With r²SCAN+rVV10, we obtain for K5AuO2I2 (space group Pbam) an average Bader charge of K of 0.80 e, an average Bader charge of Au of 0.08 e, an average Bader charge of O of -1.25 e and an average Bader charge of I of -0.79 e.
With r²SCAN, we obtain for the 119Sn Mössbauer spectrum of Ba2NiIr3Sn4 (space group P-4m2) an average isomer shift relative to CaSnO3 or SnO2 of 1.73 mm/s.
Calculations on TaFe4Ga (space group F-43m) with r²SCAN + SOC yield a μ₀M_spin of 1.16 T.
Calculations on CdIn4P4S (space group R3m) with r²SCAN+rVV10 yield a cell volume per atom of 25.4 Å3/atom.
With r²SCAN+rVV10 shifted to the HSE06 gap, we obtain for C20H13ClO3 (space group P-1) a refractive index n for 589 nm light polarised at 44° to the c axis of 1.70, a refractive index for 589 nm light polarised at an angle of 30° to the a-axis of 1.93 and a refractive index n for 589 nm light polarised at 46° to the c axis of 1.99.
With r²SCAN+U, we obtain for MnIn2TeO8 (space group Cmmm) a TN of 5.5 K, a mean-field transition temperature TMF of 15 K and a Curie–Weiss θ of -8.2 K.
With r²SCAN+rVV10, we obtain for BaSrZnS3 (space group Pnma) a nearest-neighbour bond length d(Zn–S) of 2.32 Å, a nearest-neighbour bond length d(Sr–S) of 2.92 Å and a nearest-neighbour bond length d(Ba–S) of 3.16 Å.
With r²SCAN, we obtain for SrPd6SiAs3 (space group P-6m2) a mean Bader basin volume V_Bader of Sr of 16.9 Å^3, a mean Bader basin volume V_Bader of Pd of 17.0 Å^3, a mean Bader basin volume V_Bader of Si of 11.5 Å^3 and a mean Bader basin volume V_Bader of As of 18.2 Å^3.
With r²SCAN+rVV10, we obtain for BaCaMgSbAs (space group Cmc21) a Pugh ratio (K/G) of 1.50, a longitudinal elastic wave velocity (vl) of 4.27 km s⁻¹, a transverse wave speed cT of 2.54 km s⁻¹, an average acoustic velocity of 2.81 km s⁻¹, a Debye temperature θD of 268 K and a glass limit of κ_lat of 0.53 W/m·K.
Calculations on Tl2Hg2PaI6 (space group C2/m) with r²SCAN+rVV10 yield a Pa 5f electron count per atom (filled states) of 1.8, an occupied Pa 5f band centre relative to the VBM of -0.87 eV, an I 5p electron count per atom (filled states) of 5.2 and an occupied I 5p band centre relative to the VBM of -2.76 eV.
With r²SCAN, we obtain for SrHfNi10 (space group Pmmm) an average Bader charge of Sr of 1.29 e, an average Bader charge of Hf of 1.82 e and an average Bader charge of Ni of -0.31 e.
With HSE, we obtain for RbYSe2 (space group R-3m) a calculated Eg of 2.77 eV.
Calculations on Zr2Pt2Zn (space group P4/mbm) with r²SCAN yield a g(EF) of 0.60 per eV per atom.
With r²SCAN, we obtain for Ca2Au3 (space group Immm) a C11 of 101 GPa, a C12 of 71.9 GPa, a C13 of 48.1 GPa, a C22 of 99.7 GPa, a C23 of 45.9 GPa and a C33 of 91.4 GPa.
With r²SCAN+rVV10, we obtain for Ba3CeTh2P6 (space group C2/m) a hole eff. mass (2° from a) of 0.75 m₀, a b-axis hole mass mh,b of 0.78 m₀ and an effective hole mass along a direction tilted 2° from the normal to the a–b plane of 1.1 m₀.
With r²SCAN+rVV10, we obtain for CsKCeS3 (space group C2/c) an electric field gradient Vzz at Cs of 3.18 ×10²¹ V/m², a quadrupole asymmetry parameter for cesium of 0.79, a magnitude of e²qQ/h at the Cs site of 0.264 MHz, a highest nuclear quadrupole resonance frequency of cesium of 0.053 MHz, an electric field gradient Vzz at K of 1.47 ×10²¹ V/m² and a quadrupole asymmetry parameter for potassium of 0.37.